* Tl2Au4Se3 (#59), gap: HSE06, wavelength: 589, thickness: 500: PBE with spin-orbit coupling, by independent particles and with the shift to HSE06's gap independent-particle electronic dielectric constant ε_∞ with SOC 13.33
* Hg4SeS3 (#6), gap: HSE06, wavelength: 589, thickness: 500: PBE with spin-orbit coupling, by independent particles and with the shift to HSE06's gap independent-particle electronic dielectric constant ε_∞ with SOC 7.36
* Tl2Hg3Se4 (#15), gap: HSE06, wavelength: 589, thickness: 500: PBE with spin-orbit coupling, by independent particles and with the shift to HSE06's gap independent-particle electronic dielectric constant ε_∞ with SOC 10.54
* demicheleite-(Cl) (bismuth sulfochloride), gap: HSE06, wavelength: 900, thickness: 500: PBE with spin-orbit coupling, by independent particles and with the shift to HSE06's gap independent-particle electronic dielectric constant ε_∞ with SOC 8.45
* Cs2KBiBr6 (#87), gap: HSE06, wavelength: 805, thickness: 500: PBE with spin-orbit coupling, by independent particles and with the shift to HSE06's gap independent-particle electronic dielectric constant ε_∞ with SOC 3.71